Simulation summary

| crystal | functional | remark | result |
|---|---|---|---|
| AlIn3As4 on GaSb at −0.5% strain, cation first | VASP (LAK) | positive if it keeps its carrier in the second material | VB offset 0.785 eV; CBO -0.413 eV |
| CdS/GaAs (anion first, ε = +2.5% in GaAs) | VASP (LAK) | positive if it keeps its carrier in the second material | VB offset 1.01 eV; CBO -0.0436 eV |
| cation-initiated GaAs on silicon strained by +1.35% | HSE06 with PBE spin-orbit shift and PBE potential alignment | positive if it keeps its carrier in the second material | VB offset 0.209 eV; CBO 0.301 eV |
| cation-initiated AlGaAs2 on GaAs under −1% strain | Our DFT code (PBE) | positive if it keeps its carrier in the second material | VB offset 0.272 eV; CBO 0.297 eV |
| Al3GaP4 on GaP at +1.9% strain, anion first | HSE06 with PBE spin-orbit shift and PBE potential alignment | positive if it keeps its carrier in the second material | VB offset 0.446 eV; CBO -0.264 eV |
| MgCdSe2 on In2PAs at +0.8% strain, cation first | VASP (LAK) | positive if it keeps its carrier in the second material | VB offset 1.42 eV; CBO -0.0292 eV |
| cation-initiated AlInAs2 on AlGa3As2Sb2 under +0.25% strain | Our DFT code (LDA) | positive if it keeps its carrier in the second material | VB offset 0.434 eV; CBO 0.101 eV |
| cation-first InP/GaInAs2 at +0.25% strain with Si–Si pairs | VASP (PBE) | positive if it keeps its carrier in the second material | VB offset 0.872 eV |
| cation-initiated GaInAsSb on InAs under −0.5% strain | HSE06 with PBE spin-orbit shift and PBE potential alignment | positive if it keeps its carrier in the second material | VB offset -0.328 eV; CBO 0.174 eV |
| GaSb on AlGa3Sb4 at +0.9% strain, cation first | Our DFT code (LDA) | positive if it keeps its carrier in the second material | VB offset -0.113 eV; CBO -0.225 eV |
| Al3InAs4 on Ge7Sn at +0.2% strain, anion first | HSE06 with PBE spin-orbit shift and PBE potential alignment | positive if it keeps its carrier in the second material | VB offset 0.822 eV; CBO 1.18 eV |
| Ga3InPAs3 on Ga4As3Sb at −1% strain, anion first | VASP (LAK) | positive if it keeps its carrier in the second material | VB offset 0.361 eV; CBO 0.135 eV |